Calculated properties

[DFT (LDA)] (B, Ta) co-doped rutile TiO2 with 1 B and 1 Ta on Ti sites in 16 formula units, lowest-energy configuration found, relaxed to zero stress, space group P1, ideal rutile axes with a ≤ b, single domain at 0 K and constant strain (remark: the same calculation in r2SCAN+rVV10 missed its lab check; the rutile cell can't hold a distortion that may lower it; the cell is polar, so this may be a frozen ferroelectric's response; undoped rutile TiO2 comes out much too soft): effective k value along c over ±1 MV/cm = 144, field-induced polarization at 1 MV/cm along c (stiffer field polarity) = 12.47 μC/cm2, stored energy density at 1 MV/cm along c (stiffer field polarity) = 5.93 J/cm³, field-induced polarization at 1 MV/cm along c (softer field polarity) = 12.86 μC/cm2, volumetric energy density stored on charging to 1 MV/cm along c with the softer bias polarity = 6.19 J/cm³
[r²SCAN+rVV10 with PBEsol's Born charges and ε∞] a (111) superlattice of perovskite SrZrO3 and BaZrO3, 1 and 1 cation planes in turn, stress-free, space group Pmn21, pseudocubic axes a ≤ b ≤ c, single domain at 0 K and fixed strain (remark: not checked against measurements; the cell is polar, so this may be a frozen ferroelectric's response): out-of-plane dielectric constant between fields of ±1 MV/cm = 43.6, ΔP⊥ at an out-of-plane field of 1 MV/cm = 3.78 μC/cm2, energy stored per unit volume at 1 MV/cm along the layer normal = 1.91 J/cm³
[r²SCAN+rVV10 with PBEsol's Born charges and ε∞] periodic (111) heterostructure of alternating BaTiO3 and BaSnO3 perovskite layers, alternating 2 and 2 cation layers, zero-stress cell, space group R-3m, pseudocubic axes a ≤ b ≤ c, single domain, 0 K, constant strain (remark: this method missed its lab check; its symmetry isn't settled): out-of-plane dielectric constant between fields of ±1 MV/cm = 39.1, ΔP⊥ at an out-of-plane field of 1 MV/cm = 3.38 μC/cm2, energy stored per unit volume at 1 MV/cm along the layer normal = 1.69 J/cm³
[DFT-PBEsol] perovskite (SrTiO3)_8 containing 1 Sr-site Na and 1 Ti-site Nb, 1 SQS, σ = 0, Cm, apc ≤ bpc ≤ cpc, monodomain, 0 K, clamped lattice (remark: the same calculation in r2SCAN+rVV10 missed its lab check; seems to include a switch that may be irreversible; the cell is polar, so this may be a frozen ferroelectric's response; omits the quantum motion that keeps real SrTiO3 non-polar): effective k value along c over ±1 MV/cm = 244, field-induced polarization at 1 MV/cm along c (stiffer field polarity) = 9.18 μC/cm2, stored energy density at 1 MV/cm along c (stiffer field polarity) = 4.09 J/cm³, field-induced polarization at 1 MV/cm along c (softer field polarity) = 33.80 μC/cm2, volumetric energy density stored on charging to 1 MV/cm along c with the softer bias polarity = 8.53 J/cm³
[r²SCAN+rVV10 with PBEsol's Born charges and ε∞] perovskite BaZrO3 with 1 Y for Zr and 1 interstitial H in 8 formula units, lowest arrangement found, stress-free, space group P1, pseudocubic axes a ≤ b ≤ c, single domain at 0 K and fixed strain (remark: not checked against measurements; the cell is polar, so this may be a frozen ferroelectric's response): dielectric constant along b between fields of ±1 MV/cm = 51.9, change in b-axis polarization from 0 to 1 MV/cm, for the stiffer sign of the field = 4.45 μC/cm2, energy storage density at 1 MV/cm along b, in the stiffer direction = 2.20 J/cm³, induced polarization ΔP at E = 1 MV/cm in the more polarizable sense of b = 4.56 μC/cm2, energy stored per unit volume in a 1 MV/cm field along the softer of the ±b directions = 2.28 J/cm³
[DFT-PBEsol] perovskite (BaTiO3)_8 containing 1 Ba-site Y and 1 Ti-site Al, 1 SQS, σ = 0, Cm, apc ≤ bpc ≤ cpc, monodomain, 0 K, clamped lattice (remark: the same calculation in r2SCAN+rVV10 missed its lab check; seems to include a switch that may be irreversible; the cell is polar, so this may be a frozen ferroelectric's response): dielectric constant along b between fields of ±1 MV/cm = 169, change in b-axis polarization from 0 to 1 MV/cm, for the stiffer sign of the field = 8.51 μC/cm2, energy storage density at 1 MV/cm along b, in the stiffer direction = 3.77 J/cm³, induced polarization ΔP at E = 1 MV/cm in the more polarizable sense of b = 21.22 μC/cm2, energy stored per unit volume in a 1 MV/cm field along the softer of the ±b directions = 6.30 J/cm³
[DFT (LDA)] rutile TiO2 with 1 Dy for Ti and 1 F for O in 16 formula units, lowest arrangement found, stress-free, space group Cm, the ideal rutile cell's axes a ≤ b, single domain at 0 K and fixed strain (remark: the same calculation in r2SCAN+rVV10 missed its lab check; the rutile cell can't hold a distortion that may lower it; the cell is polar, so this may be a frozen ferroelectric's response; undoped rutile TiO2 comes out much too soft): effective k value along c over ±1 MV/cm = 221, change in c-axis polarization from 0 to 1 MV/cm = 19.52 μC/cm2, energy stored per unit volume in a 1 MV/cm field parallel to c = 9.35 J/cm³
[DFT-PBEsol] perovskite (CaTiO3)_8 containing 4 Ca-site Nd and 4 Ti-site Al, single SQS realization, relaxed to zero stress then held at constant strain, P1 symmetry, a ≤ b ≤ c in the pseudocubic frame, monodomain state at 0 K (remark: the same calculation in r2SCAN+rVV10 missed its lab check; the perovskite cell's tilts and polarity may come from its cation order; the cell is polar, so this may be a frozen ferroelectric's response; r2SCAN+rVV10 overestimates undoped CaTiO3's permittivity): effective dielectric constant along the a axis over a ±1 MV/cm field range = 43.8, P_ind at 1 MV/cm along the less polarizable of +a and −a = 3.76 μC/cm2, dielectric energy density under 1 MV/cm applied in the less polarizable sense along a = 1.85 J/cm³, field-induced polarization along a at 1 MV/cm (softer sense) = 3.82 μC/cm2, energy storage density at 1 MV/cm along the a axis, in the softer sense = 1.89 J/cm³
[r²SCAN+rVV10 with PBEsol's Born charges and ε∞] perovskite (SrZrO3)_8 containing 1 Zr-site In and 1 O-site F, lowest-energy configuration found, zero stress, space group P1, pseudocubic axes a ≤ b ≤ c, single-domain response at 0 K and constant strain (remark: not checked against measurements): effective k value along c over ±1 MV/cm = 32.5, field-induced polarization at 1 MV/cm along c (stiffer field polarity) = 2.79 μC/cm2, stored energy density at 1 MV/cm along c (stiffer field polarity) = 1.38 J/cm³, field-induced polarization at 1 MV/cm along c (softer field polarity) = 2.79 μC/cm2, volumetric energy density stored on charging to 1 MV/cm along c with the softer bias polarity = 1.40 J/cm³
[DFT (LDA)] NaCl-type SrO with 8 Ba substituted for Sr per 16 formula units, single SQS realization, relaxed to zero stress then held at constant strain, P1 symmetry, a ≤ b ≤ c in the pseudocubic frame, monodomain state at 0 K (remark: not checked against measurements; the cell is polar, so this may be a frozen ferroelectric's response): effective k value along c over ±1 MV/cm = 64.4, field-induced polarization at 1 MV/cm along c (stiffer field polarity) = 5.17 μC/cm2, stored energy density at 1 MV/cm along c (stiffer field polarity) = 2.25 J/cm³, field-induced polarization at 1 MV/cm along c (softer field polarity) = 6.07 μC/cm2, volumetric energy density stored on charging to 1 MV/cm along c with the softer bias polarity = 2.75 J/cm³
[r²SCAN+rVV10 with PBEsol's Born charges and ε∞] perovskite BaTiO3 with 1 Zn for Ti and 2 La for Ba in 8 formula units, lowest arrangement found, stress-free, space group Cm, pseudocubic axes a ≤ b ≤ c, single domain at 0 K and fixed strain (remark: this method missed its lab check; seems to include a switch that may be irreversible; the cell is polar, so this may be a frozen ferroelectric's response): effective dielectric constant along the a axis over a ±1 MV/cm field range = 186, P_ind at 1 MV/cm along the less polarizable of +a and −a = 10.23 μC/cm2, dielectric energy density under 1 MV/cm applied in the less polarizable sense along a = 4.09 J/cm³, field-induced polarization along a at 1 MV/cm (softer sense) = 22.46 μC/cm2, energy storage density at 1 MV/cm along the a axis, in the softer sense = 4.68 J/cm³
[DFT-PBEsol] perovskite modification of KTaO3, (111) film at 0% biaxial strain, space group Pm-3m, pseudocubic axes a ≤ b ≤ c, single domain at 0 K and fixed strain (remark: the same calculation in r2SCAN+rVV10 missed its lab check; the soft mode is very sensitive to the pseudopotentials): secant permittivity along the film normal between ±1 MV/cm = 185, induced polarization along the film normal at E = 1 MV/cm = 16.28 μC/cm2, out-of-plane energy storage density at 1 MV/cm = 6.55 J/cm³